Computed values

[r2SCAN+rVV10] (101)-oriented alpha-cristobalite SiO2 with a silanol number of 4.9 OH/nm2 (all single silanols), reaction O-AlMe(OH)* + H2O → O-Al(OH)2* + CH4 (co-reactant's ligand exchange; following O-H* + AlMe3 → O-AlMe2* + CH4 and then O-AlMe2* + H2O → O-AlMe(OH)* + CH4; the grafted Al is bonded to one O and one OH of the surface), simulation box cross-sectional area: 1.63 nm2: equilibrium length of the product's newly created Al-O bond = 1.72 Å, equilibrium length of the product's newly created H-O bond = 0.98 Å